Calculations on Ti<sub>3</sub>MoRu<sub>2</sub> [P4/mmm] with DFT (r2SCAN) yield a cell length a of 3.079 Å and a unit-cell edge length c of 9.393 Å.
Calculations on Co-site Ru (Ru<sub>Co</sub>) (site 4 of 7) in IrRh<sub>6</sub>Co<sub>7</sub> [P3m1] (14.3% Ru) with DFT (r2SCAN) yield a cell length a of 2.649 Å, a unit-cell edge length c of 29.38 Å, an avg. dopant–NN distance (12 neighbors) of 2.630 Å and a change in average atomic volume of 1.431 %.
Calculations on Ta-site Zn (Zn<sub>Ta</sub>) in M-type LuTaO<sub>4</sub> (1 in 4) with DFT (r2SCAN) yield a cell length a of 6.895 Å, a lattice parameter b of 10.81 Å, a unit-cell edge length c of 5.057 Å, an avg. dopant–NN distance (4 neighbors) of 1.970 Å and a change in average atomic volume of 0.099 %.
With DFT (r2SCAN), we obtain for ScOF [Fddd] a cell length a of 6.964 Å, a lattice parameter b of 8.038 Å and a unit-cell edge length c of 9.948 Å.